r2SCAN run on Ca2Ni2Au (Immm) finished: N_3d(EF) of Ca in states/(eV·Ca atom) = 0.19, N_3d(EF) of Ni in states/(eV·Ni atom) = 0.55, N_5d(EF) of Au in states/(eV·Au atom) = 0.12
r2SCAN run on intermetallic La2Pt4Ga3 (Cmce, No. 64) finished: N_5d(EF) of La in states/(eV·La atom) = 0.63, N_4f(EF) of La in states/(eV·La atom) = 0.079, N_5d(EF) of Pt in states/(eV·Pt atom) = 0.29, N_4s(EF) of Ga in states/(eV·Ga atom) = 0.062, N_4p(EF) of Ga in states/(eV·Ga atom) = 0.42
r2SCAN run on intermetallic PuSn3 (Pm-3m, No. 221) finished: N_6d(EF) of Pu in states/(eV·Pu atom) = 0.32, N_5f(EF) of Pu in states/(eV·Pu atom) = 2.32, N_5s(EF) of Sn in states/(eV·Sn atom) = 0.056, N_5p(EF) of Sn in states/(eV·Sn atom) = 0.28
r2SCAN run on intermetallic Ce2Ru2Sn (Cmmm, No. 65) finished: N_5d(EF) of Ce in states/(eV·Ce atom) = 0.47, N_4f(EF) of Ce in states/(eV·Ce atom) = 0.65, N_4d(EF) of Ru in states/(eV·Ru atom) = 0.26, N_5s(EF) of Sn in states/(eV·Sn atom) = 0.008, N_5p(EF) of Sn in states/(eV·Sn atom) = 0.37
r2SCAN run on La3Ag4P4O2 (I4/mmm, No. 139) finished: N_5d(EF) of La in states/(eV·La atom) = 0.10, N_4f(EF) of La in states/(eV·La atom) = 0.049, N_4d(EF) of Ag in states/(eV·Ag atom) = 0.091, N_3p(EF) of P in states/(eV·P atom) = 0.40, N_2p(EF) of O in states/(eV·O atom) = 0.025
r2SCAN run on intermetallic Zr2RhIr (Cmcm, No. 63) finished: N_4d(EF) of Zr in states/(eV·Zr atom) = 0.32, N_4d(EF) of Rh in states/(eV·Rh atom) = 0.23, N_5d(EF) of Ir in states/(eV·Ir atom) = 0.20
r2SCAN run on intermetallic Mg6In5Ga (C2/m, No. 12) finished: N_5s(EF) of In in states/(eV·In atom) = 0.10, N_5p(EF) of In in states/(eV·In atom) = 0.44, N_4s(EF) of Ga in states/(eV·Ga atom) = 0.095, N_4p(EF) of Ga in states/(eV·Ga atom) = 0.48
r2SCAN run on intermetallic Y3Ru3Al (Cmcm, No. 63) finished: N_4d(EF) of Y in states/(eV·Y atom) = 0.42, N_4d(EF) of Ru in states/(eV·Ru atom) = 0.86, N_3p(EF) of Al in states/(eV·Al atom) = 0.18
r2SCAN+rVV10 run on tantalum ruthenium telluride Ta2RuTe4 (P-1, No. 2) finished: N_4d(EF) of Ru in states/(eV·Ru atom) = 0.51, N_5d(EF) of Ta in states/(eV·Ta atom) = 0.79, N_5s(EF) of Te in states/(eV·Te atom) = 0.013, N_5p(EF) of Te in states/(eV·Te atom) = 0.18
r2SCAN run on intermetallic La6Mg23Bi (Fm-3m, No. 225) finished: N_5d(EF) of La in states/(eV·La atom) = 1.42, N_4f(EF) of La in states/(eV·La atom) = 0.097, N_6s(EF) of Bi in states/(eV·Bi atom) = 0.009, N_6p(EF) of Bi in states/(eV·Bi atom) = 0.064
r2SCAN run on CoNiP (Pnma) finished: N_3d(EF) of Co in states/(eV·Co atom) = 0.54, N_3d(EF) of Ni in states/(eV·Ni atom) = 0.17, N_3p(EF) of P in states/(eV·P atom) = 0.14
r2SCAN run on intermetallic Ti3VRh2 (Cmmm, No. 65) finished: N_3d(EF) of Ti in states/(eV·Ti atom) = 0.44, N_3d(EF) of V in states/(eV·V atom) = 0.72, N_4d(EF) of Rh in states/(eV·Rh atom) = 0.26
r2SCAN run on intermetallic TaW3Mo4 (Pmmm, No. 47) finished: N_5d(EF) of Ta in states/(eV·Ta atom) = 0.23, N_5d(EF) of W in states/(eV·W atom) = 0.25, N_4d(EF) of Mo in states/(eV·Mo atom) = 0.49
r2SCAN run on intermetallic Sr4PtZn3 (Pmm2, No. 25) finished: N_4d(EF) of Sr in states/(eV·Sr atom) = 0.75, N_5d(EF) of Pt in states/(eV·Pt atom) = 0.14, N_3d(EF) of Zn in states/(eV·Zn atom) = 0.006
r2SCAN run on intermetallic Mg5Sn4Bi (P4/mmm, No. 123) finished: N_5s(EF) of Sn in states/(eV·Sn atom) = 0.070, N_5p(EF) of Sn in states/(eV·Sn atom) = 0.46, N_6s(EF) of Bi in states/(eV·Bi atom) = 0.030, N_6p(EF) of Bi in states/(eV·Bi atom) = 0.43
r2SCAN run on intermetallic BaPdIn4 (Pmma, No. 51) finished: N_5d(EF) of Ba in states/(eV·Ba atom) = 0.31, N_4d(EF) of Pd in states/(eV·Pd atom) = 0.17, N_5s(EF) of In in states/(eV·In atom) = 0.093, N_5p(EF) of In in states/(eV·In atom) = 0.24
r2SCAN run on intermetallic Ru2TiAl (P4/mmm, No. 123) finished: N_4d(EF) of Ru in states/(eV·Ru atom) = 0.67, N_3d(EF) of Ti in states/(eV·Ti atom) = 0.46, N_3p(EF) of Al in states/(eV·Al atom) = 0.35
r2SCAN run on Pd3Zn5 (Fmmm) finished: N_4d(EF) of Pd in states/(eV·Pd atom) = 0.22, N_3d(EF) of Zn in states/(eV·Zn atom) = 0.008
r2SCAN run on Sc2Mn4Si3C3 (C2/c, No. 15) finished: N_3d(EF) of Sc in states/(eV·Sc atom) = 0.35, N_3d(EF) of Mn in states/(eV·Mn atom) = 0.49, N_3p(EF) of Si in states/(eV·Si atom) = 0.11, N_2p(EF) of C in states/(eV·C atom) = 0.12
r2SCAN+rVV10 run on La8SiAs3Te4 (R-3m, No. 166) finished: N_5d(EF) of La in states/(eV·La atom) = 0.64, N_4f(EF) of La in states/(eV·La atom) = 0.087, N_3p(EF) of Si in states/(eV·Si atom) = 0.12, N_4s(EF) of As in states/(eV·As atom) = 0.002, N_4p(EF) of As in states/(eV·As atom) = 0.063, N_5s(EF) of Te in states/(eV·Te atom) = 0.002
r2SCAN run on intermetallic Li4Pt2CdZn (P-4m2, No. 115) finished: N_5d(EF) of Pt in states/(eV·Pt atom) = 0.14, N_4d(EF) of Cd in states/(eV·Cd atom) = 0.007, N_3d(EF) of Zn in states/(eV·Zn atom) = 0.007
r2SCAN run on intermetallic Mg4Ag3Ga5 (P-1, No. 2) finished: N_4d(EF) of Ag in states/(eV·Ag atom) = 0.047, N_4s(EF) of Ga in states/(eV·Ga atom) = 0.082, N_4p(EF) of Ga in states/(eV·Ga atom) = 0.35
r2SCAN run on Ce2NpN2Se2 (C2/m) finished: N_5d(EF) of Ce in states/(eV·Ce atom) = 0.006, N_4f(EF) of Ce in states/(eV·Ce atom) = 0.31, N_6d(EF) of Np in states/(eV·Np atom) = 0.010, N_5f(EF) of Np in states/(eV·Np atom) = 0.034, N_2p(EF) of N in states/(eV·N atom) = 0.002, N_4p(EF) of Se in states/(eV·Se atom) = 0.006
r2SCAN+rVV10 run on La4SbPTe2 (P2/m) finished: N_5p(EF) of Te in states/(eV·Te atom) = 0.075